| compound | case | functional | remark | result |
|---|---|---|---|---|
| glassy InGaZnO4 | In atom (bonded to 6 O at 2.11 to 2.49 Å), pristine structure from quench run 1 | DFT (r2SCAN) | such values missed their lab check, which had only other elements; a learned potential made the glass; the sign means little, as η is near 1 | C_Q(¹¹⁵In) 158 MHz; quadrupolar asymmetry 0.99 |
| monoclinic (P21/c) ZrO2 with Sc on 3.12% of the cation sites and Cl on 1.56% of the anion sites | stress-free, one quasi-random Zr31ScO63Cl cell | hybrid DFT (HSE06) | not checked against measurements | tr(ε∞)/3 4.55 |
| α-cristobalite SiO2(101) with 4.9 single silanols per nm² | Al atom (in C4H9AlO; bonded to O and C, and to 2 O of the surface) of the adsorbed product of the step O-AlMe(OiPr)* + H → O-Al(OiPr)(CH2)* + H2 (earlier: AlMe2(OiPr) monomer binds at O-H and loses Me as CH4), coverage 0.61 per nm² | PBEsol ΔSCF on r²SCAN+rVV10 geometries | its lab check passed, but had no case like this; its calibration, in a metal, may not carry over; the product may have lower forms | Al 2p3/2 core ionization energy (relative to the vacuum level of the surface with no adsorbate, calibrated using one experimental peak) 79.43 eV |
| K + Fe system (two neutral atoms in free space) | sign convention: + for a positive Fe end, state: lowest found | scalar-relativistic r²SCAN | - | dipole moment μ at an interatomic distance of 0.5 Å -2.83 D; dipole moment μ at an interatomic distance of 0.6 Å -1.24 D; dipole moment μ at an interatomic distance of 0.7 Å -1.42 D; dipole moment μ at an interatomic distance of 0.8 Å -0.44 D; dipole moment μ at an interatomic distance of 0.9 Å 1.39 D; dipole moment μ at an interatomic distance of 1 Å 1.49 D |
| (2×2)-O_hcp/Ru(0001) at θ_O = 0.25 | W atom (in Cl3OW; bonded to O and 3 Cl, and to O and Ru of the surface) of reacted WOCl4 (split into Cl3OW (on O and Ru) and Cl (on Ru)), adsorbed at a surface density of 0.99 × 10¹⁴ per cm² | PBEsol ΔSCF on r²SCAN+rVV10 geometries | its lab check passed, but had no case like this; its calibration, in a metal, may not carry over; other products may be lower; less sure for a transition metal in a compound | W 4f7/2 binding energy (referenced to the Fermi level, calibrated to one measured line) 32.68 eV |
| acetone adsorbed on Si(100)-(2×1), with one OH and one H on each dimer, and every OH on the same side of the row | coverage 0.85 per nm², intact | rev-vdW-DF2//r²SCAN+rVV10 | not checked against measurements; at best metastable, as a reacted form is lower in r2SCAN+rVV10 | E_slab+ads − E_slab − E_ads,free -0.70 eV |
| Sc-Ta co-doped Pbcn Hf0.5Zr0.5O2 (12.5 cat.% Sc, 12.5 cat.% Ta) | fully relaxed, single Hf12Zr12Sc4Ta4O64 SQS | r²SCAN+rVV10 | - | cell volume per cation 36.26 Å³ |
| Ir_6 cluster on the clean m-HfO2(-111) surface | - | r²SCAN+rVV10 | this method missed its lab check; reactions weren't searched for, so a lower one may exist | energy difference E(surface bonds broken) − E(lowest intact form) -0.29 eV |
| added W atom in a-Ta50Si20N30 | inserted into the largest voids, then relaxed, average over sites | RPBE on r²SCAN geometries | the same calculation in r2SCAN missed its lab check; a learned potential made the glass; the glass settled further at some sites; single hops understate the barrier to diffusion | lowest barrier for a single hop 1.44 eV; E_sol at the saddle point of the easiest hop, referenced to bulk W 2.41 eV |
| In-Zn-O in the amorphous phase (In:Zn at. ratio 1:3) | In atom (bonded to 5 O; 3.18 Å from the defect) at an O vacancy holding two H (charge 0; as two H on metals; the missing O was bonded to 1 In and 3 Zn; nearest metals Zn at 1.9 Å, Zn at 2.1 Å, Zn at 2.2 Å, In at 2.3 Å and Zn at 3.0 Å) | LAK on r²SCAN geometries | such values missed their lab check, which had only other elements; a learned potential made the glass | C_Q(¹¹⁵In) 285 MHz |
| reaction chain-C6* → CCCC* + C2* on Al-terminated θ-CuAl2(001) | chain-C6: a chain of bare carbon atoms | harmonic transition-state theory on RPBE//rev-vdW-DF2 | the surface itself rearranges | base-10 logarithm of the forward reaction rate constant in s⁻¹ at 200 °C -5.0; base-10 logarithm of the forward reaction rate constant in s⁻¹ at 300 °C -1.9; base-10 logarithm of the forward reaction rate constant in s⁻¹ at 400 °C 0.3; log10 of the reverse reaction rate per site in s⁻¹ at unit coverages and 300 °C 2.4 |
| aqueous-phase deprotonation step [SnCl(OH)3(H2O)2] → [SnCl(OH)4(H2O)]⁻ + H⁺ | - | ωB97M-V/SMD//B3LYP-D4 with 12 explicit outer waters | this method missed its lab check; the method's mean absolute error on like measurements is 1.6 log units | −log Ka at 25 °C 5.7; standard molar Gibbs energy of reaction at 25 °C 32.5 kJ/mol |